DFT results

When orthorhombic Y₅RuIr₂ (space group Pbam) is calculated with r²SCAN, the main component Vzz of the EFG tensor at Ir is -7.11 ×10²¹ V/m² and the η of the EFG at Ir is 0.23.

We ran r²SCAN on tetragonal Hf₂NbIr (space group P4/mmm) and found that its main component Vzz of the EFG tensor at Ir is -20.3 ×10²¹ V/m², its η of the EFG at Ir is 0.00, its magnitude of the Ir quadrupole coupling constant is 401 MHz and its highest NQR transition frequency for Ir is 200 MHz.

When orthorhombic ScPd₃Au₂ (space group Cmmm) is calculated with r²SCAN, the main component Vzz of the EFG tensor at Au is -11.6 ×10²¹ V/m² and the η of the EFG at Au is 0.40.

We ran r2SCAN+U+rVV10 on monoclinic CoAu₂F₈ (space group C2/m) and found that its main component Vzz of the EFG tensor at Au is -25.5 ×10²¹ V/m² and its η of the EFG at Au is 0.30.

When OsBr4 (space group Pbca) is calculated with r2SCAN+rVV10, the main component Vzz of the EFG tensor at Os is 26.1 ×10²¹ V/m², the η of the EFG at Os is 0.44, the magnitude of the Os quadrupole coupling constant is 543 MHz and the highest NQR transition frequency for Os is 280 MHz.

When orthorhombic Ti₃PtC (space group Imma) is calculated with r²SCAN, the main component Vzz of the EFG tensor at Pt is -10.4 ×10²¹ V/m² and the η of the EFG at Pt is 0.24.

We ran r²SCAN on orthorhombic PtCuSi (space group Pnma) and found that its main component Vzz of the EFG tensor at Pt is -7.08 ×10²¹ V/m² and its η of the EFG at Pt is 0.49.

When tetragonal Sc₂NiAu (space group P4/mmm) is calculated with r²SCAN, the main component Vzz of the EFG tensor at Au is -7.94 ×10²¹ V/m², the η of the EFG at Au is 0.00, the magnitude of the Au quadrupole coupling constant is 105 MHz and the highest NQR transition frequency for Au is 52.5 MHz.

We ran r²SCAN on tetragonal Sc₂PtCu₂AuAl₂ (space group P4̄m2) and found that its main component Vzz of the EFG tensor at Au is -1.50 ×10²¹ V/m², its η of the EFG at Au is 0.00, its magnitude of the Au quadrupole coupling constant is 19.8 MHz and its highest NQR transition frequency for Au is 9.92 MHz.

We ran r2SCAN+rVV10 on rhombohedral Cs₂Pd₂Au (space group R3̄m) and found that its main component Vzz of the EFG tensor at Au is 31.1 ×10²¹ V/m², its η of the EFG at Au is 0.00, its magnitude of the Au quadrupole coupling constant is 412 MHz and its highest NQR transition frequency for Au is 206 MHz.

When orthorhombic BaAuGa₃ (space group Cmcm) is calculated with r²SCAN, the main component Vzz of the EFG tensor at Au is 15.1 ×10²¹ V/m² and the η of the EFG at Au is 0.16.

We ran r²SCAN on orthorhombic IrIn₄S (space group Imma) and found that its main component Vzz of the EFG tensor at Ir is -13.3 ×10²¹ V/m², its η of the EFG at Ir is 0.98, its magnitude of the Ir quadrupole coupling constant is 262 MHz and its highest NQR transition frequency for Ir is 150 MHz.